Simulation summary

## Ru(0001) + (2×2)-O_hcp at θ = 1/4, butanethiol adsorbed, in-plane cell area 1.01 nm²
r²SCAN+rVV10 results
nearest-neighbor distance from the molecule's S to surface Ru: 2.40 Å
nearest-neighbor distance from the molecule's H to surface O: 2.27 Å
net Bader charge on the adsorbed molecule: 0.14 e